Computed values

Formula, Symmetry, Theory, Cell volume per atom [A^3/atom]
Sr3Pb5TeBr14, #8, HSE06+D3, 30